formula; symmetry; method; remark; lowest Γ-point phonon frequency excluding acoustic modes (imaginary reported as negative) [cm-1]
Hf2Ti2SnS10; C2/m; PET-MAD-S 1.6+D3(BJ) (machine-learned potential); -; 47.28
Ga3PAsSb; Cmc21; DFT (PBEsol); -; 39.52
TiMoAl2; Imm2; PET-OMat-S (machine-learned potential); -; 170.8
MgLa2N2; I4/mmm; DFT (PBEsol); -; 111.9
KSrBr3; Cmcm; DFT (PBEsol); -; 27.14
Y2ZrIr3; P63/mmc; DFT (PBEsol); -; 53.66
Ti2Cu3Al; Cmmm; EAM (force field); doubtful: it relaxed to a cell whose proportions differ from the given one's by over 8%; -54.87
Pb2Cd2S3Te; Cm; PET-MAD-S 1.6 (machine-learned potential); -; 32.41
Pb5S2SeTe2; Imm2; SevenNet-0 (machine-learned potential); -; -61.14
RbK2H2F; I4/mmm; PET-MAD-S 1.6+D3(BJ) (machine-learned potential); -; 62.82
ScRhCuSi2; I-4m2; DFT (PBEsol); -; 135.3
Sc2FeCo3; P63/mmc; PET-OMat-S (machine-learned potential); -; 100.5
copper niobate; P-1; MACE-MPA-0 (machine-learned potential); not the ground state; 111.6
CsTiO6I; P312; SevenNet-l3i5 (machine-learned potential); -; 48.21
MgNi5; Cmmm; DFT (PBEsol); -; 165.6
Sr2PtNiO6; R-3; DFT (PBEsol); -; 92.57
CdPbO3; R-3; DFT (PBEsol); -; 86.15
MgRuCoGe; F-43m; DFT (PBEsol); -; 188.4
W6Ni7; R-3m; EAM (force field); -; 68.25
HfMnAu4; P4/mmm; DFT (PBEsol); -; 58.12
WRu3CoSi5; P4mm; DFT (PBEsol); -; 66.12
BaCa2Sn; Cmcm; PET-OMat-S (machine-learned potential); -; 41.13
Ag3SiTe4; Pmn21; DFT (PBEsol); -; 29.16
MnPd4; I4/m; DFT (PBEsol); not the ground state; 129.1